{"formula": "BaCuP", "sg": "P6₃/mmc, hexagonal", "xc": "GGA-PBEsol", "remark": "doubtful", "directionally averaged bare plasma frequency [eV]": 2.054}
{"formula": "ZrMoW₄", "sg": "F4̄3m, cubic", "xc": "GGA-PBEsol", "directionally averaged bare plasma frequency [eV]": 3.426, "direction-averaged ρλ [10⁻¹⁶ Ω m²]": 11.33, "Poisson's ratio (Voigt–Reuss–Hill average)": 0.360, "polycrystalline longitudinal sound velocity [km/s]": 4.884, "polycrystalline transverse sound velocity [km/s]": 2.285, "Debye temperature derived from elastic moduli [K]": 296.3}